Computed values

Task: estimate the HSE result for Fe2Co3Ge (P-3m1, no. 164) (under uniaxial strain of -1% in the [0001] direction).
Answer: mean atomic volume 11.7 A^3/atom

Task: estimate the r²SCAN result for Pt5Cu (P4/mmm, no. 123).
Answer: electrical resistivity at 300 K 14.1 μΩ-cm

Task: estimate the HSE result for KTlS3 (Cmc21, no. 36) (+3.38% shear, axes [001] and [010]).
Answer: computed lowest direct bandgap 1.821 eV

Q: What does HSE give for PbSnSSe (P2/m, no. 10) (-1.5% strain along the [100] axis, no transverse cell relaxation)?
A: The strain-induced change in total energy is 2.540 meV/atom and the longitudinal stress in uniaxial tension (+) or compression (−) is -1.554 GPa.

Q: What does LDA give for hcp aluminum (+3.6% shear, axes [1-100] and [0001]) (remark: doubtful)?
A: The strain-induced change in total energy is 1.815 meV/atom.

Q: What does r²SCAN give for MgSc3N (Pm-3m, no. 221) (remark: without LO-TO splitting)?
A: The highest phonon wavenumber at q = 0 (without LO–TO splitting) is 394 1/cm.

Task: estimate the PET-MAD-S 1.6 (machine-learned potential) result for SrCa2In3Bi6 (C2/m, no. 12).
Answer: mean atomic volume 30.3 A^3/atom

Q: What does r²SCAN give for Zr5VC2N4 (P-6m2, no. 187)?
A: The ρ_calc is 6.876 g/cc, the average nearest-neighbor distance is 2.251 Å, the a is 3.158 Å, the c is 16.42 Å and the average of the 6 shortest interatomic distances from the V site is 2.182 Å.